Simulation summary

Crystal, Space group, Method, Result
orthorhombic Y₅Ga₂Si₂, Cmce, DFT (r2SCAN), ρλ along the worst axis 34.6 ×10⁻¹⁶ Ω m²
monoclinic Sr₂EuPtO₆, P2₁/c, DFT (r2SCAN), ρλ along the worst axis 101 ×10⁻¹⁶ Ω m²; current spin polarization 100 %